Calculated properties

r2SCAN+rVV10 predicts that the chalcopyrite ZnGeAs₂ (110) surface (against: TiO2) has a semilocal ionisation energy of 5.05 eV and a semilocal electron affinity of 4.37 eV. Experimentally, ZnGeAs2 (chalcopyrite, I-42d) has an electron affinity of 4.2 eV.
r2SCAN+rVV10 predicts that the ordered Ga₁.₅Al₀.₅O₃ (010) surface in Pna2₁ has a semilocal ionisation energy of 8.30 eV and a semilocal electron affinity of 4.62 eV.
r2SCAN+rVV10 gives the TiNb₂MoO₁₀ (001) surface in P2₁/m (remark: about 0.7 eV more on a face of like energy) a semilocal ionisation energy of 7.84 eV and a semilocal electron affinity of 5.66 eV.
r2SCAN+rVV10 predicts that the Zn₄Ga₇O₄N₇HF (010) surface in Pmn2₁ (atoms: as cut) has a semilocal ionisation energy of 9.18 eV and a semilocal electron affinity of 7.60 eV.
r2SCAN+rVV10 gives the Cd₃(SH)S₂Cl (001) surface in C2/c (remark: about 1.0 eV less on a face of like energy) a semilocal ionisation energy of 7.30 eV and a semilocal electron affinity of 5.20 eV.
r2SCAN+rVV10 predicts that the Sn₃Br₄F₈ (100) surface in P2₁/c has a semilocal ionisation energy of 7.61 eV and a semilocal electron affinity of 5.61 eV.
r2SCAN+rVV10 gives the (11-20) surface of LiGe2(AsO4)3 in R-3c a semilocal ionisation energy of 10.64 eV and a semilocal electron affinity of 7.58 eV.
DFT-r2SCAN gives the RaSn₂O₅ (100) surface in C2/c a semilocal ionisation energy of 3.57 eV and a semilocal electron affinity of 1.53 eV.
DFT-r2SCAN gives the Sc₃AlO₆ (213̄4) surface in R3̄ a semilocal ionisation energy of 6.29 eV and a semilocal electron affinity of 1.31 eV.
r2SCAN+rVV10 predicts that the rhombohedral CsGeBr₃ (112̄0) surface in R3m (against: TiO2) (remark: about 0.3 eV less on a face of like energy) has a semilocal ionisation energy of 4.90 eV and a semilocal electron affinity of 3.82 eV.
r2SCAN+rVV10 gives the (111) surface of LuBiO4 in P4/nbm (remark: a learned potential puts a cut that couldn't be used 0.12 J/m² lower) a semilocal ionisation energy of 7.28 eV and a semilocal electron affinity of 6.32 eV.
r2SCAN+rVV10 predicts that the Ag₂BeO₄ (001) surface in P4/nmm (remark: about 0.8 eV less on a face of like energy) has a semilocal ionisation energy of 8.15 eV and a semilocal electron affinity of 7.21 eV.
DFT-r2SCAN gives the La₂SiO₅ (101̄) surface in P2₁/c (against: GaAs) a semilocal ionisation energy of 6.21 eV and a semilocal electron affinity of 1.10 eV.
r2SCAN+rVV10 gives the Ba₃AlO₃NH₂ (111) surface in Cmce (remark: about 1.0 eV less on a face of like energy) a semilocal ionisation energy of 4.25 eV and a semilocal electron affinity of 0.67 eV.
r2SCAN+rVV10 gives the Rb₂Ca₃Si₄Te₄O₂₄ (0001) surface in R3̄ a semilocal ionisation energy of 2.72 eV and a semilocal electron affinity of -1.46 eV.
r2SCAN+rVV10 gives the (110) surface of Mg3WN4 in Pmc21 a semilocal ionisation energy of 4.81 eV and a semilocal electron affinity of 1.03 eV.
r2SCAN+rVV10 gives the AlVO₄ (0001) surface in R3̄ a semilocal ionisation energy of 9.31 eV and a semilocal electron affinity of 6.12 eV.
r2SCAN+rVV10 predicts that the (001) surface of Cd2GeS4 in I-4 (remark: about 0.8 eV more on a face of like energy) has a semilocal ionisation energy of 6.05 eV and a semilocal electron affinity of 3.78 eV.
r2SCAN+rVV10 gives the PdGaF₇ (001) surface in P1̄ a semilocal ionisation energy of 10.52 eV and a semilocal electron affinity of 9.11 eV.
r2SCAN+rVV10 gives the (001) surface of Ti3Ta2WO14 in P21/m a semilocal ionisation energy of 8.81 eV and a semilocal electron affinity of 7.39 eV.
DFT-r2SCAN predicts that the (111̄) surface of TmLuO₂(O₂) in P2₁/m (remark: 4f levels left out) has a semilocal ionisation energy of 5.92 eV and a semilocal electron affinity of 1.55 eV.
r2SCAN+rVV10 predicts that the Rb₂LuScO₄ (100) surface in Pmma has a semilocal ionisation energy of 1.19 eV and a semilocal electron affinity of -2.62 eV.
r2SCAN+rVV10 gives the Mg₃Sc₂Al₈Te₈S₁₀ (0001) surface in R3̄m a semilocal ionisation energy of 7.42 eV and a semilocal electron affinity of 5.10 eV.
r2SCAN+rVV10 gives the (0001) surface of PbSb2(PO4)2(P2O7)2 in R-3 a semilocal ionisation energy of 10.33 eV and a semilocal electron affinity of 9.24 eV.
r2SCAN+rVV10 predicts that the NbBO₄ (101) surface in I4₁/amd has a semilocal ionisation energy of 7.33 eV and a semilocal electron affinity of 4.17 eV.
r2SCAN+rVV10 predicts that the (0001) surface of RbLaSi2Te2O12 in P312 has a semilocal ionisation energy of 5.20 eV and a semilocal electron affinity of 1.00 eV.
r2SCAN+rVV10 gives the (001) surface of LiTlBa2Mg4W2O8(PO4)4 in C2 (against: water) a semilocal ionisation energy of 9.75 eV and a semilocal electron affinity of 6.82 eV.
DFT-r2SCAN gives the Sr₄La₂Bi₂Mg₃NiTa₄O₂₄ (11̄1) surface in P1̄ (against: InP) (remark: from the mean of two faces 1.3 eV apart; about 1.0 eV less on a face of like energy) a semilocal ionisation energy of 4.86 eV and a semilocal electron affinity of 1.70 eV.
r2SCAN+rVV10 gives the Pb₂UO₅ (100) surface in P2/c (against: water) a semilocal ionisation energy of 5.45 eV and a semilocal electron affinity of 3.81 eV.
r2SCAN+rVV10 predicts that the half-Heusler ThPtSn (100) surface has a semilocal ionisation energy of 4.34 eV and a semilocal electron affinity of 3.47 eV.
r2SCAN+rVV10 predicts that the (010) surface of InTaF8 in Cmmm has a semilocal ionisation energy of 10.35 eV and a semilocal electron affinity of 5.68 eV.
r2SCAN+rVV10 gives the (0001) surface of Al2Si9C9O4 in P3m1 a semilocal ionisation energy of 6.11 eV and a semilocal electron affinity of 5.24 eV.